Formula, Symmetry, Case, Method, Remark, EA [eV], measured
brizziite (sodium antimonate), -, "(10-11) facet, 9.0 Å film", PBE, -, 4.41, -
Sn2SSe3, "Pc, No. 7", "atomically thin sheet, 2 layers", optB88-vdW, doubtful, 5.35, -
Hf3ZrSe7Te, -, atomically thin sheet, PBE, -, 5.09, -
AlN, F-43m, "(110) surface, 9.3 Å film", PBE+D3, -, 3.04, "AlN (phase not stated): electron affinity = 1.9 eV (clean surface, approximate)"
WMoO6, "Pm, No. 6", "atomically thin sheet, 2 layers", vdW-DF-C09, doubtful, 7.11, -
InGaS2, "R3m, No. 160", "atomically thin sheet, 2 layers", LDA, doubtful, 5.13, -
NaBeAs (11-20) surface, "P6_3/mmc, No. 194", 5.7 Å film, r2SCAN, -, 3.04, -
orthorhombic magnesium germanium nitride (1 0 0) surface, -, 13.7 Å film, HSE06@PBE, -, 3.05, -
PbSnBr4, "C2/m, No. 12", "atomically thin sheet, 2 layers", rev-vdW-DF2, -, 4.48, -
CaF2 (calcium fluoride), "Fm-3m, No. 225", "(1 1 1) facet, 9.4 Å film", PBEsol, -, 1.33, -
YScInN3 (11-20) surface, "P3m1, No. 156", 5.0 Å film, PBE, -, 3.14, -
In2GaP3 (1 0 0) surface, "I-4m2, No. 119", 8.1 Å film, HSE06@PBE, -, 3.75, -